First-principles data

Calculations on hexagonal GaNb4C2P(11-20) surface in P-6m2 (film thickness 8.0 Å) with rev-vdW-DF2 (remark: doubtful: it includes the strain energy of another functional's geometry) yield a surface energy γ of 2.76 J m⁻².

Calculations on tetragonal Ni2YbSi2(1 0 0) surface in I4/mmm (film thickness 7.8 Å) with optB86b-vdW (remark: doubtful: it includes the strain energy of another functional's geometry) yield a surface energy γ of 1.68 J m⁻².

Calculations on hexagonal SnPdAg2(11-20) surface in P-6m2 (film thickness 7.5 Å) with HSE06 hybrid DFT (remark: doubtful: it includes the strain energy of another functional's geometry) yield a surface energy γ of 0.58 J m⁻².

Calculations on tetragonal Sn2AuLi2(0 0 1) surface in I41/amd (film thickness 19.6 Å) with DFT (PBEsol) yield a surface energy γ of 0.99 J m⁻².

Calculations on the (110) surface of Ag3CuAl3 in I4mm (10.5 Å film) with r2SCAN meta-GGA yield a surface energy γ of 0.99 J m⁻².

With r2SCAN meta-GGA, we obtain for tetragonal Ir4Ti4Zr5(1 1 0) surface in I4/m (film thickness 22.4 Å) a surface energy γ of 2.20 J m⁻².

Calculations on tetragonal ZnNiY2(1 1 0) surface in P4/mmm (film thickness 4.8 Å) with SevenNet-0 (machine-learned potential) yield a surface energy γ of 0.73 J m⁻².

With r2SCAN meta-GGA, we obtain for trigonal Zn2Hg2S3Te(11-20) surface in P3m1 (film thickness 8.1 Å) a surface energy γ of 0.10 J m⁻².

With EAM (force field), we obtain for tetragonal MoTa6(0 0 1) surface in I4/mmm (film thickness 11.5 Å) a surface energy γ of 2.33 J m⁻².

Calculations on the (001) surface of Sc2TiMnSi2 in P-4m2 (21.1 Å film) with PET-OMat-S (machine-learned potential) yield a surface energy γ of 0.86 J m⁻².

With DFT (PBEsol), we obtain for orthorhombic LiNa4I5(0 0 1) surface in Immm (film thickness 11.2 Å) a surface energy γ of 0.23 J m⁻².

With DFT-LDA, we obtain for orthorhombic AlGaBAs3(1 0 0) surface in Imm2 (film thickness 9.4 Å) (remark: doubtful: it includes the strain energy of another functional's geometry) a surface energy γ of 0.86 J m⁻².

With DFT (PBEsol), we obtain for orthorhombic Ag2ClBr(0 1 0) surface in Fmm2 (film thickness 11.8 Å) a surface energy γ of 0.08 J m⁻².

With PBEsol+D3, we obtain for cubic Cs2GeBr6(1 1 0) surface in Fm-3m (film thickness 7.5 Å) (remark: doubtful: it includes the strain energy of another functional's geometry) a surface energy γ of 0.23 J m⁻².

Calculations on tetragonal CuZr2Hf(1 1 0) surface in P4/mmm (film thickness 8.9 Å) with HISS (remark: doubtful: it includes the strain energy of another functional's geometry) yield a surface energy γ of 1.82 J m⁻².

Calculations on orthorhombic Al2CuPtRu2(1 0 0) surface in Cmmm (film thickness 8.3 Å) with DFT-LDA (remark: doubtful: it includes the strain energy of another functional's geometry) yield a surface energy γ of 2.51 J m⁻².